Computed values

monoclinic C2H2N4O12 [No. 14], under biaxial strain of -1.2% in the (010) plane by HSE06+D3(BJ) → calculated E_gap 5.91 eV
rhombohedral TiBi2FeO6 [No. 148], under biaxial strain of +1.5% in the (0001) plane by r2SCAN → calculated E_gap 0.70 eV